DFT results

Formula	Space group	Functional	Remark	ΔEf [eV per atom]
trigonal TiTaNbC3	No. 156	PET-OMat-S (machine-learned potential)	-	-0.71
orthorhombic Pt4Ag4Mg3Pb	No. 25	LAK	doubtful: it includes the strain energy of another functional's geometry	-0.09